When Rb<sub>2</sub>HOBr (P2<sub>1</sub>/m) is calculated with optPBE-vdW, the ΔH<sub>f</sub> is -1.7 eV atom⁻¹.
When VP<sub>2</sub> (P6/mmm) is calculated with SCAN, the V/N is 13 Å³ per atom.
We ran DFT-PBEsol on ordered BeMgS<sub>0.5</sub>Te<sub>1.5</sub> (P-4m2) and found that its bulk modulus is 51 GPa.
When L10 NiMn is calculated with MS2, the density of states within about 0.2 eV of the Fermi energy is 0.455 states/eV per atom, the avg. Fermi velocity v<sub>F</sub> is 4.765 10⁵ m/s, the spin polarization ratio near the Fermi energy is -25.65 % and the highest spin magnetic moment among all atomic sites is 3.761 μ_B.
We ran DFT-PBEsol on Br2 Cs3 F1 H1 Rb1 (Pm, monoclinic) and found that its ΔH<sub>f</sub> is -1.6 eV atom⁻¹.
When RuGe<sub>2</sub>Al<sub>6</sub> (P-62m) is calculated with DFT-HSE06, the calculated E<sub>gap</sub> is 0.0 eV.
When Cd5ZnSe3Te3 (P3m1) is calculated with PET-MAD-S 1.6+D3(BJ) (machine-learned potential) (remark: without LO-TO splitting), the highest phonon wavenumber at q = 0 (without LO–TO splitting) is 221 cm-1.
We ran DFT-r2SCAN on Cu2PbSe2Te (Imm2) and found that its ΔH<sub>f</sub> is -0.2 eV atom⁻¹.
We ran PBE0-1/3 on ordered NaIn<sub>0.5</sub>Ga<sub>0.5</sub>Se<sub>2</sub> (I-4) (remark: without LO-TO splitting) and found that its highest phonon wavenumber at q = 0 (without LO–TO splitting) is 254 cm-1.
We ran DFT-HSE06 on NiCoIr<sub>2</sub> (C2/m) and found that its density of states within about 0.2 eV of the Fermi energy is 0.405 states/eV per atom, its spin polarization ratio near the Fermi energy is -23.64 % and its highest spin magnetic moment among all atomic sites is 2.396 μ_B.
When Ga<sub>2</sub>BaSe<sub>4</sub> (Cccm) is calculated with vdW-DF-cx, the V/N is 29 Å³ per atom.
When ordered Cd<sub>0.4</sub>Hg<sub>0.2</sub>Zn<sub>0.4</sub>S (R3m) is calculated with PET-OMAD-S+D3(BJ) (machine-learned potential), the single-crystal elastic constant C44 is 17.27 GPa, the Poisson's ratio (Hill) is 0.366, the isotropic aggregate V<sub>P</sub> is 4.206 km/s, the transverse elastic wave velocity in the polycrystal is 1.934 km/s and the θ<sub>D</sub> from elastic constants is 231.9 K.